Simulation summary

| Crystal | Symmetry | measured | Theory | Result |
|---|---|---|---|---|
| Ge3Se2I2 | No. 12 | - | r²SCAN+rVV10 shifted to the HSE06 gap | refractive index at long wavelengths 3.87; electronic permittivity 14.9; refractive index at 589 nm 5.30; birefringence at long wavelengths 0.938; birefringence at 589 nm 1.804; onset of direct absorption at 1 per μm 1.24 eV |
| MnSe3O9 | No. 9 | - | r²SCAN+U shifted to the HSE06 gap | refractive index at long wavelengths 1.81; electronic permittivity 3.28; refractive index at 589 nm 1.86; birefringence at long wavelengths 0.050; birefringence at 589 nm 0.060; Abbe number 21 |
| Li2ThP2 | No. 164 | - | r²SCAN shifted to the HSE06 gap | refractive index at long wavelengths 3.06; electronic permittivity 9.37; refractive index at 589 nm 4.18; birefringence at long wavelengths 0.331; birefringence at 589 nm 0.502; onset of direct absorption at 1 per μm 1.97 eV |
| C14H13NO2 | P-1 | - | r²SCAN+rVV10 shifted to the HSE06 gap | refractive index at long wavelengths 1.83; electronic permittivity 3.34; refractive index at 589 nm 1.91; birefringence at long wavelengths 0.454; birefringence at 589 nm 0.567; Abbe number 10 |
| SrCaCdO2Cl2 | No. 8 | - | r²SCAN shifted to the HSE06 gap | refractive index at long wavelengths 1.80; electronic permittivity 3.25; refractive index at 589 nm 1.83; birefringence at long wavelengths 0.019; birefringence at 589 nm 0.022; Abbe number 37 |
| Na2CdPaSe4 | No. 10 | - | r²SCAN+rVV10 shifted to the HSE06 gap | refractive index at long wavelengths 2.34; electronic permittivity 5.48; refractive index at 589 nm 2.48; birefringence at long wavelengths 0.140; birefringence at 589 nm 0.192; onset of direct absorption at 1 per μm 2.25 eV |
| LiTl2ScCl6 | No. 225 | - | r²SCAN+rVV10 shifted to the HSE06 gap | refractive index at long wavelengths 1.94; electronic permittivity 3.76; refractive index at 589 nm 1.99; Abbe number 29; onset of direct absorption at 1 per μm 5.37 eV; calculated onset above band gap 0.28 eV |
| RbLiPa2S5 | No. 140 | - | r²SCAN shifted to the HSE06 gap | refractive index at long wavelengths 3.36; electronic permittivity 11.3; refractive index at 589 nm 2.06; birefringence at long wavelengths 1.327; birefringence at 589 nm 0.680; onset of direct absorption at 1 per μm 0.84 eV |
| ordered CaTe0.8S0.2 | No. 71 | - | r²SCAN+rVV10 shifted to the HSE06 gap | refractive index at long wavelengths 2.39; electronic permittivity 5.73; refractive index at 589 nm 2.56; birefringence at long wavelengths 0.009; birefringence at 589 nm 0.012; onset of direct absorption at 1 per μm 3.25 eV |
| CsHgScF6 | No. 149 | - | r²SCAN shifted to the HSE06 gap | refractive index at long wavelengths 1.47; electronic permittivity 2.16; refractive index at 589 nm 1.48; birefringence at long wavelengths 0.028; birefringence at 589 nm 0.030; Abbe number 58 |
| C4H8CdF4MoN2O4 | P3221 | - | r²SCAN+rVV10 shifted to the HSE06 gap | refractive index at long wavelengths 1.70; electronic permittivity 2.90; refractive index at 589 nm 1.73; birefringence at long wavelengths 0.035; birefringence at 589 nm 0.035; Abbe number 32 |
| RbTlOsF6 | No. 149 | - | r²SCAN shifted to the HSE06 gap | refractive index at long wavelengths 1.57; electronic permittivity 2.46; refractive index at 589 nm 1.62; birefringence at long wavelengths 0.047; birefringence at 589 nm 0.111; onset of direct absorption at 1 per μm 2.25 eV |
| YOF | Pnma | YOF (orthorhombic): refractive index = 1.76 (at 589 nm) | r²SCAN shifted to the HSE06 gap | refractive index at long wavelengths 1.78; electronic permittivity 3.16; refractive index at 589 nm 1.80; birefringence at long wavelengths 0.035; birefringence at 589 nm 0.037; Abbe number 58 |
| Tb2GeB2O8 | No. 60 | - | r²SCAN shifted to the HSE06 gap | refractive index at long wavelengths 1.83; electronic permittivity 3.34; refractive index at 589 nm 1.85; birefringence at long wavelengths 0.038; birefringence at 589 nm 0.039; Abbe number 65 |
| Cs2KVF6 | No. 166 | - | r²SCAN+U shifted to the HSE06 gap | refractive index at long wavelengths 1.51; electronic permittivity 2.27; refractive index at 589 nm 1.51; Abbe number 82; onset of direct absorption at 1 per μm 7.32 eV; calculated onset above band gap 3.65 eV |
| Hg3In2S6 | No. 146 | - | r²SCAN+rVV10 shifted to the HSE06 gap | refractive index at long wavelengths 2.55; electronic permittivity 6.50; refractive index at 589 nm 2.75; birefringence at long wavelengths 0.065; birefringence at 589 nm 0.188; onset of direct absorption at 1 per μm 1.54 eV |
| CsLiPbF6 | No. 149 | - | r²SCAN shifted to the HSE06 gap | refractive index at long wavelengths 1.47; electronic permittivity 2.15; refractive index at 589 nm 1.48; birefringence at long wavelengths 0.009; birefringence at 589 nm 0.010; Abbe number 48 |
| CuFeBr2Cl2 | No. 1 | - | r²SCAN+U+rVV10 shifted to the HSE06 gap | refractive index at long wavelengths 2.20; electronic permittivity 4.84; refractive index at 589 nm 3.15; birefringence at long wavelengths 0.175; birefringence at 589 nm 0.730; onset of direct absorption at 1 per μm 2.15 eV |
| AgScP2Se6 | No. 163 | - | r²SCAN+rVV10 shifted to the HSE06 gap | refractive index at long wavelengths 2.75; electronic permittivity 7.56; refractive index at 589 nm 3.07; birefringence at long wavelengths 0.355; birefringence at 589 nm 0.490; onset of direct absorption at 1 per μm 2.49 eV |
| BiMg2VO6 | No. 62 | - | r²SCAN shifted to the HSE06 gap | refractive index at long wavelengths 2.01; electronic permittivity 4.04; refractive index at 589 nm 2.07; birefringence at long wavelengths 0.054; birefringence at 589 nm 0.062; Abbe number 25 |
| C4H4O3N2 | No. 2 | - | r²SCAN+rVV10 shifted to the HSE06 gap | refractive index at long wavelengths 1.81; electronic permittivity 3.29; refractive index at 589 nm 1.88; birefringence at long wavelengths 0.616; birefringence at 589 nm 0.717; Abbe number 15 |
| NdPaO4 | No. 166 | - | r²SCAN shifted to the HSE06 gap | refractive index at long wavelengths 2.13; electronic permittivity 4.52; refractive index at 589 nm 2.17; birefringence at long wavelengths 0.045; birefringence at 589 nm 0.044; Abbe number 34 |
| Pb3SnBr6Cl2 | C2/m | - | r²SCAN shifted to the HSE06 gap + spin-orbit coupling | refractive index at long wavelengths 2.26; electronic permittivity 5.11; refractive index at 589 nm 2.47; birefringence at long wavelengths 0.111; birefringence at 589 nm 0.167; onset of direct absorption at 1 per μm 2.41 eV |
| C28H26N4O10S2 | No. 2 | - | r²SCAN+rVV10 shifted to the HSE06 gap | refractive index at long wavelengths 1.92; electronic permittivity 3.67; refractive index at 589 nm 2.12; birefringence at long wavelengths 0.668; birefringence at 589 nm 1.080; onset of direct absorption at 1 per μm 2.63 eV |